First-principles data

Q: What does detailed balance with unit sticking on r²SCAN+rVV10//rev-vdW-DF2 give for adsorbed MoOI₂ on Si-terminated Mo₃Si(110) (remark: the same calculation in rev-vdW-DF2 missed its lab check on binding energies)?
A: The log10 of the desorption rate constant in s⁻¹ (200 °C) is -29.8, the log10 of the desorption rate constant in s⁻¹ (300 °C) is -21.2 and the log10 of the desorption rate constant in s⁻¹ (400 °C) is -15.3.

Q: What does detailed balance with unit sticking on optB88-vdW//rev-vdW-DF2 give for BH₂Cl/Mo(111) (remark: the same calculation in rev-vdW-DF2 missed its lab check on binding energies; some starts fell apart, so it may be short-lived)?
A: The log10 of the desorption rate constant in s⁻¹ (200 °C) is -9.4, the log10 of the desorption rate constant in s⁻¹ (300 °C) is -4.9 and the log10 of the desorption rate constant in s⁻¹ (400 °C) is -1.7.

Task: estimate the detailed balance with unit sticking on RPBE//rev-vdW-DF2 result for adsorbed RuO₄ on Al-terminated RuAl(100) (remark: the same calculation in rev-vdW-DF2 missed its lab check on binding energies; the surface itself rearranges).
Answer: log10 of the desorption rate constant in s⁻¹ (200 °C) -47.7, log10 of the desorption rate constant in s⁻¹ (300 °C) -36.2 and log10 of the desorption rate constant in s⁻¹ (400 °C) -28.2

Q: What does detailed balance with unit sticking on r²SCAN+rVV10//rev-vdW-DF2 give for Al(N(CH3)2)Cl2 adsorbed on Al-terminated θ-CuAl2(001) (remark: the same calculation in rev-vdW-DF2 missed its lab check on binding energies)?
A: The log10 of the desorption rate constant in s⁻¹ (200 °C) is -7.2, the log10 of the desorption rate constant in s⁻¹ (300 °C) is -2.8 and the log10 of the desorption rate constant in s⁻¹ (400 °C) is 0.2.

Q: What does detailed balance with unit sticking on optB88-vdW//rev-vdW-DF2 give for SiH₃Cl adsorbed on NiSi(111) exposing both Ni and Si atoms (remark: the same calculation in rev-vdW-DF2 missed its lab check on binding energies)?
A: The log10 of the desorption rate constant in s⁻¹ (200 °C) is 11.0, the log10 of the desorption rate constant in s⁻¹ (300 °C) is 11.6 and the log10 of the desorption rate constant in s⁻¹ (400 °C) is 12.0.

Task: estimate the detailed balance with unit sticking on r²SCAN+rVV10//rev-vdW-DF2 result for CH₃CH₂OH/W(110) (remark: the same calculation in rev-vdW-DF2 missed its lab check on binding energies).
Answer: log10 of the desorption rate constant in s⁻¹ (200 °C) 4.9, log10 of the desorption rate constant in s⁻¹ (300 °C) 6.8 and log10 of the desorption rate constant in s⁻¹ (400 °C) 8.1

Q: What does detailed balance with unit sticking on r²SCAN+rVV10//rev-vdW-DF2 give for MoOI on Si-terminated h-MoSi₂(10-11) (remark: the same calculation in rev-vdW-DF2 missed its lab check on binding energies)?
A: The log10 of the desorption rate constant in s⁻¹ (200 °C) is -39.2, the log10 of the desorption rate constant in s⁻¹ (300 °C) is -29.0 and the log10 of the desorption rate constant in s⁻¹ (400 °C) is -21.9.

Q: What does detailed balance with unit sticking on optB88-vdW//rev-vdW-DF2 give for NHNH adsorbed on Ru(10-15) (remark: the same calculation in rev-vdW-DF2 missed its lab check on binding energies)?
A: The log10 of the desorption rate constant in s⁻¹ (200 °C) is -14.1, the log10 of the desorption rate constant in s⁻¹ (300 °C) is -8.5 and the log10 of the desorption rate constant in s⁻¹ (400 °C) is -4.7.

Task: estimate the detailed balance with unit sticking on rev-vdW-DF2 result for Al(CH3CH(CH2)CH3)2(EtCp) adsorbed on Al/Ir-terminated IrAl(110) (remark: this method missed its lab check on binding energies).
Answer: log10 of the desorption rate constant in s⁻¹ (200 °C) -14.2, log10 of the desorption rate constant in s⁻¹ (300 °C) -7.9 and log10 of the desorption rate constant in s⁻¹ (400 °C) -3.5

Task: estimate the detailed balance with unit sticking on r²SCAN+rVV10//rev-vdW-DF2 result for Ir(CH₂CHCH₂)₃ on the Si-terminated IrSi(011) surface (axes b < a < c) (remark: the same calculation in rev-vdW-DF2 missed its lab check on binding energies).
Answer: log10 of the desorption rate constant in s⁻¹ (200 °C) -8.4, log10 of the desorption rate constant in s⁻¹ (300 °C) -3.7 and log10 of the desorption rate constant in s⁻¹ (400 °C) -0.4

Task: estimate the detailed balance with unit sticking on r²SCAN+rVV10//rev-vdW-DF2 result for c-C(CHCH₃)CHCHCHCH/Ni(111) (remark: the same calculation in rev-vdW-DF2 missed its lab check on binding energies).
Answer: log10 of the desorption rate constant in s⁻¹ (200 °C) -13.0, log10 of the desorption rate constant in s⁻¹ (300 °C) -7.5 and log10 of the desorption rate constant in s⁻¹ (400 °C) -3.6

Task: estimate the detailed balance with unit sticking on r²SCAN+rVV10//rev-vdW-DF2 result for cyclo[CH₂CH₂CH₂CH₂CH₂] adsorbate on the Si-terminated (111) surface of CoSi₂ (remark: the same calculation in rev-vdW-DF2 missed its lab check on binding energies).
Answer: log10 of the desorption rate constant in s⁻¹ (200 °C) 11.9, log10 of the desorption rate constant in s⁻¹ (300 °C) 12.5 and log10 of the desorption rate constant in s⁻¹ (400 °C) 12.8

Task: estimate the detailed balance with unit sticking on rev-vdW-DF2 result for IrH(PF3)4 adsorbed on Ir(111) (remark: this method missed its lab check on binding energies; some starts fell apart, so it may be short-lived).
Answer: log10 of the desorption rate constant in s⁻¹ (200 °C) 11.4, log10 of the desorption rate constant in s⁻¹ (300 °C) 12.5 and log10 of the desorption rate constant in s⁻¹ (400 °C) 13.2

Task: estimate the detailed balance with unit sticking on rev-vdW-DF2 result for TiCpCl3 adsorbed on Si-terminated C54-TiSi2(111) (remark: this method missed its lab check on binding energies).
Answer: log10 of the desorption rate constant in s⁻¹ (200 °C) 11.3, log10 of the desorption rate constant in s⁻¹ (300 °C) 12.3 and log10 of the desorption rate constant in s⁻¹ (400 °C) 12.9

Q: What does detailed balance with unit sticking on r²SCAN+rVV10//rev-vdW-DF2 give for WOCl₂ on Si-terminated tetragonal WSi₂(112) (remark: the same calculation in rev-vdW-DF2 missed its lab check on binding energies; may be bound too weakly, as this method favours another spin; some starts fell apart, so it may be short-lived)?
A: The log10 of the desorption rate constant in s⁻¹ (200 °C) is -27.1, the log10 of the desorption rate constant in s⁻¹ (300 °C) is -19.1 and the log10 of the desorption rate constant in s⁻¹ (400 °C) is -13.5.

Q: What does detailed balance with unit sticking on rev-vdW-DF2 give for ScCp2Cl adsorbed on Al/Sc-terminated Al3Sc(111) (remark: this method missed its lab check on binding energies)?
A: The log10 of the desorption rate constant in s⁻¹ (200 °C) is 3.5, the log10 of the desorption rate constant in s⁻¹ (300 °C) is 5.9 and the log10 of the desorption rate constant in s⁻¹ (400 °C) is 7.5.